LAK on r2SCAN geometries run on amorphous Ga-Zn oxide (Ga:Zn = 2:1), O atom (bonded to 2 Ga and 1 Zn; 2.97 Å from the defect) at interstitial H (charge -1; as a hydroxyl; nearest metals Zn at 2.2 Å, Zn at 2.5 Å, Ga at 2.5 Å, Ga at 2.7 Å and Ga at 2.7 Å) (remark: such values missed their lab check; a learned potential made the glass; the structure isn't a minimum in HSE06; metals trap two of the electrons; includes a lasting rearrangement of the glass) finished: quadrupole coupling C_Q of ¹⁷O = 4.97 MHz
LAK on r2SCAN geometries run on amorphous mixed oxide of indium, gallium and zinc in the atomic proportions 1:3:6, O atom (bonded to 1 Ga and 3 Zn at 1.89 to 2.12 Å), quenched, defect-free, sample ID 8 (remark: such values missed their lab check; a learned potential made the glass; the sign means little, as η is near 1) finished: quadrupole coupling C_Q of ¹⁷O = 3.31 MHz
LAK on r2SCAN geometries run on amorphous mixed oxide of indium, gallium and zinc in the atomic proportions 2:1:3, O atom (bonded to 2 In and 2 Zn; 4.00 Å from the defect) at interstitial H (charge +1; as a hydroxyl; nearest metals In at 2.5 Å, In at 2.7 Å, In at 2.8 Å, Zn at 2.9 Å and Zn at 3.1 Å) (remark: such values missed their lab check; a learned potential made the glass) finished: quadrupole coupling C_Q of ¹⁷O = 3.28 MHz
r²SCAN run on amorphous Ga-Zn-O with Ga:Zn = 5:1, O atom (bonded to 3 Ga; 3.93 Å from the defect) at an O vacancy with one H 2.0 Å away (charge -1; as H on metal; the missing O was bonded to 3 Ga; the metals nearest to the vacant site are Ga at 1.2 Å, Ga at 1.5 Å, Ga at 2.9 Å, Ga at 3.3 Å and Ga at 3.5 Å) (remark: such values missed their lab check; a learned potential made the glass; metals trap two of the electrons; includes a lasting rearrangement of the glass) finished: quadrupole coupling C_Q of ¹⁷O = 5.98 MHz, field-gradient asymmetry η = 0.83
r2SCAN with semicore states run on amorphous mixed oxide of indium, gallium and zinc in the atomic proportions 1:4:1, O atom (bonded to 2 Ga and 1 Zn at 1.82 to 2.00 Å) (the higher in coupling of 2 such), quenched, defect-free, sample ID 4 (remark: such values missed their lab check; a learned potential made the glass; the sign means little, as η is near 1) finished: quadrupole coupling C_Q of ¹⁷O = 5.07 MHz
r²SCAN run on amorphous Ga-Zn oxide (Ga:Zn = 1:2), O atom (neighbours Zn at 1.89 Å (which has 3 O), Zn at 1.95 Å (5 O), Zn at 1.98 Å (5 O); 3.06 Å from the defect) at interstitial H (charge -1; as H on metal; nearest metals Zn at 1.6 Å, Zn at 1.6 Å, Ga at 3.0 Å, Zn at 3.5 Å and Zn at 3.6 Å) (remark: such values missed their lab check; a learned potential made the glass; usually not the lowest form at this charge; includes a lasting rearrangement of the glass) finished: quadrupole coupling C_Q of ¹⁷O = 2.96 MHz, field-gradient asymmetry η = 0.46
r2SCAN with semicore states run on a-In2O3, O atom (bonded to 3 In at 2.05 to 2.08 Å), quenched, defect-free, sample ID 7 (remark: such values missed their lab check; a learned potential made the glass) finished: quadrupole coupling C_Q of ¹⁷O = 5.83 MHz
HSE06 on r2SCAN geometries run on amorphous mixed oxide of indium, gallium and zinc in the atomic proportions 2:3:1, O atom (bonded to 1 In and 2 Ga; 3.23 Å from the defect) at an O vacancy holding two H (charge +2; as one H on metal and a hydroxyl; the missing O was bonded to 2 In and 2 Ga; nearest metals Ga at 1.9 Å, Ga at 2.4 Å, In at 2.5 Å, In at 3.0 Å and In at 3.4 Å) (remark: such values missed their lab check; a learned potential made the glass) finished: quadrupole coupling C_Q of ¹⁷O = 5.67 MHz
LAK on r2SCAN geometries run on amorphous mixed oxide of indium, gallium and zinc in the atomic proportions 1:1:2, O atom (bonded to 3 In and 1 Zn; 2.57 Å from the defect) at an O vacancy (charge 0; the missing O was bonded to 1 In, 1 Ga and 2 Zn; nearest metals Ga at 1.6 Å, In at 1.6 Å, Zn at 2.7 Å, Zn at 2.9 Å and Ga at 3.1 Å) (remark: such values missed their lab check; a learned potential made the glass) finished: quadrupole coupling C_Q of ¹⁷O = -1.91 MHz
HSE06 on r2SCAN geometries run on a-InGaZnO4 cooled at a rate of 3 × 10¹² K/s, O atom (bonded to 1 In, 1 Ga and 2 Zn; 2.83 Å from the defect) at an O vacancy with one H 2.2 Å away (charge -1; as H on metal; the missing O was bonded to 1 In, 1 Ga and 2 Zn; the metals nearest to the vacant site are Ga at 1.7 Å, Zn at 1.8 Å, Zn at 2.3 Å, In at 2.4 Å and Zn at 2.9 Å) (remark: such values missed their lab check; a learned potential made the glass; metals trap two of the electrons, and in HSE06 such forms are almost never as stable as charge +1; the sign means little, as η is near 1) finished: quadrupole coupling C_Q of ¹⁷O = -1.47 MHz
r²SCAN run on amorphous In-Ga-Zn oxide (In:Ga:Zn = 1:1:4), O atom (bonded to 1 In, 1 Ga and 2 Zn; 3.79 Å from the defect) at an O vacancy holding two H (charge +2; as one H on metal and a hydroxyl; the missing O was bonded to 2 In and 2 Zn; nearest metals In at 1.9 Å, Zn at 2.1 Å, Zn at 2.2 Å, Ga at 3.1 Å and In at 3.2 Å) (remark: such values missed their lab check; a learned potential made the glass) finished: quadrupole coupling C_Q of ¹⁷O = 3.15 MHz, field-gradient asymmetry η = 0.60
r²SCAN run on amorphous In-Zn-O with In:Zn = 5:1, O atom (bonded to 4 In; 3.49 Å from the defect) at an O vacancy (charge 0; the missing O was bonded to 1 In and 2 Zn; nearest metals Zn at 1.6 Å, Zn at 1.6 Å, In at 1.8 Å, In at 3.1 Å and In at 3.6 Å) (remark: such values missed their lab check; a learned potential made the glass) finished: quadrupole coupling C_Q of ¹⁷O = 2.93 MHz, field-gradient asymmetry η = 0.69
r²SCAN run on amorphous In-Ga-O with In:Ga = 2:1, O atom (bonded to 4 In; 3.11 Å from the defect) at an O vacancy holding one H (charge -1; as H on metal; the missing O was bonded to 1 In and 2 Ga; nearest metals In at 1.7 Å, Ga at 1.9 Å, Ga at 2.4 Å, In at 3.2 Å and Ga at 3.4 Å) (remark: such values missed their lab check; a learned potential made the glass; it may ionize in a larger cell; metals trap two of the electrons, and in HSE06 such forms are almost never as stable as charge +1) finished: quadrupole coupling C_Q of ¹⁷O = -0.94 MHz, field-gradient asymmetry η = 0.57
r²SCAN run on amorphous In-Ga-Zn oxide (In:Ga:Zn = 5:1:3), O atom (bonded to 2 In and 1 Zn; to 2 In and 2 Zn without the defect; 2.73 Å from the defect) at an O vacancy holding one H (charge -1; as H on metal; the missing O was bonded to 1 In, 1 Ga and 1 Zn; nearest metals Zn at 1.5 Å, In at 2.1 Å, Ga at 2.5 Å, Zn at 3.3 Å and Zn at 3.4 Å) (remark: such values missed their lab check; a learned potential made the glass; it may ionize in a larger cell; metals trap two of the electrons, and in HSE06 such forms are almost never as stable as charge +1) finished: quadrupole coupling C_Q of ¹⁷O = 5.85 MHz, field-gradient asymmetry η = 0.44
HSE06 on r2SCAN geometries run on amorphous Ga-Zn-O with Ga:Zn = 1:1, O atom (bonded to 1 Ga and 2 Zn; 3.44 Å from the defect) at an O vacancy holding one H (charge +1; as H on metal; the missing O was bonded to 1 Ga and 3 Zn; nearest metals Zn at 1.9 Å, Zn at 1.9 Å, Ga at 2.0 Å, Zn at 2.4 Å and Zn at 3.7 Å) (remark: such values missed their lab check; a learned potential made the glass) finished: quadrupole coupling C_Q of ¹⁷O = 5.53 MHz
HSE06 on r2SCAN geometries run on amorphous In-Zn-O with In:Zn = 1:3, O atom (of a hydroxyl; neighbours Zn at 2.03 Å (which has 4 O), Zn at 2.11 Å (3 O), Zn at 2.16 Å (4 O); H at 0.969 Å; 0.97 Å from the defect) at interstitial H (charge -1; as a hydroxyl; nearest metals Zn at 2.4 Å, Zn at 2.4 Å, Zn at 2.7 Å, Zn at 2.8 Å and Zn at 2.9 Å) (remark: such values missed their lab check; a learned potential made the glass; it may ionize in a larger cell; metals trap two of the electrons, and in HSE06 such forms are almost never as stable as charge +1; includes a lasting rearrangement of the glass) finished: quadrupole coupling C_Q of ¹⁷O = -6.96 MHz, field-gradient asymmetry η = 0.55